- strontium iridium germanide Sr₂IrGe [Amm2], (010) surface, 11.8 Å film: vdW-DF2 density of states N(E) averaged over approximately E_F ± 0.2 eV 0.714 states/eV per atom
- Zr2O [P-3m1], (11-20) surface, 6.5 Å film: r2SCAN+rVV10 density of states N(E) averaged over approximately E_F ± 0.2 eV 0.716 states/eV per atom
- Y-Rh-Ga-Sn compound Y₃RhGa₃Sn₂, thin (101̄0)-oriented layer, about 12 Å thick (on the ordered crystal's own axes), with Si for the outermost Sn: SG4 density of states N(E) averaged over approximately E_F ± 0.2 eV 0.369 states/eV per atom
- Cu-Sn compound Cu₃Sn [P6₃/mmc]: DFT-r2SCAN density of states N(E) averaged over approximately E_F ± 0.2 eV 0.248 states/eV per atom
- Ti3VC2Sb2 [P3m1]: DFT-HSE06 density of states N(E) averaged over approximately E_F ± 0.2 eV 0.375 states/eV per atom
- calcium silver gallium nitride Ca₂AgGaN [P2₁/m], (010) surface, 5.4 Å film: DFT-PBEsol density of states N(E) averaged over approximately E_F ± 0.2 eV 0.442 states/eV per atom
- Pd-Ni compound PdNi₃ [C2/m], (010) surface, 7.7 Å film: DFT-r2SCAN density of states N(E) averaged over approximately E_F ± 0.2 eV 0.935 states/eV per atom, spin polarisation of the electronic states near the Fermi level -76.70 %, highest spin magnetic moment among all atomic sites 1.037 μ_B
- (100) ordered Ba₀.₇₅Sr₀.₂₅ surface [C2/m], 9.2 Å film: DFT-PBEsol density of states N(E) averaged over approximately E_F ± 0.2 eV 1.609 states/eV per atom
- Mg-Y-In compound MgY₄In₃ [I4/mmm], (100) surface, 5.2 Å film: DFT-HSE06 density of states N(E) averaged over approximately E_F ± 0.2 eV 0.965 states/eV per atom
- Co3Cu, (11-20) film, about 7 Å thick ({110} on the underlying cubic axes), with Pt for the outermost Cu: WC density of states N(E) averaged over approximately E_F ± 0.2 eV 1.032 states/eV per atom, spin polarisation of the electronic states near the Fermi level -71.73 %, highest spin magnetic moment among all atomic sites 1.873 μ_B
- Y-Zn-In compound Y₂ZnIn [P4/mmm], (110) surface, 10.1 Å film: EV93 density of states N(E) averaged over approximately E_F ± 0.2 eV 0.991 states/eV per atom
- HfGaAl [P4/nmm], (100) surface, 7.7 Å film: DFT (LDA) density of states N(E) averaged over approximately E_F ± 0.2 eV 0.562 states/eV per atom
- Ba-Mg-Au-Zn compound BaMgAu₂Zn [I4̄m2], (100) surface, 8.7 Å film: HISS (remark: doubtful) density of states N(E) averaged over approximately E_F ± 0.2 eV 0.483 states/eV per atom
- Hf4AlC2Se [P-6m2], (11-20) surface, 6.6 Å film: DFT-r2SCAN density of states N(E) averaged over approximately E_F ± 0.2 eV 0.519 states/eV per atom
- PtSbAs [P21/c], (001) surface, 12.5 Å film: DFT-PBEsol density of states N(E) averaged over approximately E_F ± 0.2 eV 0.276 states/eV per atom
- Ni-Ag-Cu compound NiAgCu₂ [I4/mmm], (100) surface, 7.5 Å film: DFT-HSE06 (remark: doubtful) density of states N(E) averaged over approximately E_F ± 0.2 eV 0.305 states/eV per atom
- scandium sulfide Sc₅S₂ [C2/c], (110) surface, 11.0 Å film: DFT-HSE06 density of states N(E) averaged over approximately E_F ± 0.2 eV 0.640 states/eV per atom
- (100) beta-tungsten diphosphide surface, 7.9 Å film: DFT-PBEsol density of states N(E) averaged over approximately E_F ± 0.2 eV 0.752 states/eV per atom
- titanium molybdenum selenide TiMoSe₄ [C2/m], nanosheet, 2 layers: r2SCAN+D3(BJ) density of states N(E) averaged over approximately E_F ± 0.2 eV 0.548 states/eV per atom
- Ir-In compound Ir₂In₃ [P3̄m1], (0001) surface, 16.5 Å film: DFT (LDA) density of states N(E) averaged over approximately E_F ± 0.2 eV 0.538 states/eV per atom
- iron aluminum boride Fe₃Al₂B₂ [Cmmm], (110) surface, 14.2 Å film: DFT-r2SCAN density of states N(E) averaged over approximately E_F ± 0.2 eV 0.472 states/eV per atom, spin polarisation of the electronic states near the Fermi level 3.37 %, highest spin magnetic moment among all atomic sites 2.415 μ_B
- La-Pd-Ga-Al compound LaPdGaAl₂ [Imm2]: DFT (LDA) density of states N(E) averaged over approximately E_F ± 0.2 eV 0.483 states/eV per atom
- Mg-Sc-Ni compound MgSc₃Ni₂ [P4/mmm]: r2SCAN+rVV10 density of states N(E) averaged over approximately E_F ± 0.2 eV 0.667 states/eV per atom
- Zr-Cu-Sn compound ZrCu₂Sn [P6₃/mmc], (101̄0) surface, 7.4 Å film: r2SCAN+SOC density of states N(E) averaged over approximately E_F ± 0.2 eV 0.456 states/eV per atom